First-principles data

| Formula | Space group | System | Functional | Remark | Result |
|---|---|---|---|---|---|
| RhPdZnGa | No. 216 | - | HSE06 | - | calculated bandgap 0.00 eV |
| cubic tantalum carbide | - | sodium incorporated on the tantalum sublattice, 1 of 27 replaced | LDA | - | density of states N(E) averaged over approximately EF ± 0.4 eV 0.281 states/eV per atom |
| Li3MgO | No. 166 | - | r²SCAN-L | - | density of states N(E) averaged over approximately EF ± 0.4 eV 0.412 states/eV per atom |
| Ca3Pd4Bi2 | No. 12 | (110) surface, 8.4-Å-thick slab | r²SCAN+SOC | - | surface energy σ 0.83 J m-2 |
| Cu3SbS4 | No. 31 | chromium incorporated on the antimony sublattice, 1 of 4 replaced | r2SCAN | - | density of states N(E) averaged over approximately EF ± 0.4 eV 0.361 states/eV per atom; spin polarisation near the Fermi level 14.43 %; total spin moment ms of the cell 1.561 Bohr magnetons; max. atomic spin moment ms 2.252 Bohr magnetons |
| Zr3MoRh2 | No. 123 | - | r2SCAN | - | density of states N(E) averaged over approximately EF ± 0.4 eV 0.642 states/eV per atom |
| ordered Ga0.5Al0.5Sb | No. 115 | neutral antimony antisite on the gallium site (site 2 of 2), 48-atom host supercell | r2SCAN | - | average outward displacement of the defect's nearest neighbors 0.262 angstrom; maximum atomic displacement in the host lattice 0.262 angstrom |
| Rb2Sc2Bi2Se | No. 139 | neutral vacancy on the selenium sublattice, 35-atom host supercell | HISS | - | density of states N(E) averaged over approximately EF ± 0.4 eV 0.174 states/eV per atom |
| Hf4SiN2 | Cmcm | In substituting for Si, 1 in 4 | PBEsol | - | density of states N(E) averaged over approximately EF ± 0.4 eV 0.383 states/eV per atom |
| CrAuSe4 | No. 10 | neutral vacancy on the gold sublattice, 24-atom host supercell | r2SCAN | doubtful | total spin moment ms of the cell 0.001 Bohr magnetons; max. atomic spin moment ms 3.058 Bohr magnetons |
| Ni7Cu2 | No. 189 | (10-10) surface, 17.6-Å-thick slab | r2SCAN | - | net spin moment 0.52 Bohr magnetons per atom |
| KMnVF6 | P312 | (11-20) surface, 10.9 Å film | r2SCAN | - | mean nearest-neighbor separation 1.997 angstrom; vertical distance between the film's topmost and bottommost nuclei 10.08 angstrom; shortest interatomic distance 1.814 angstrom |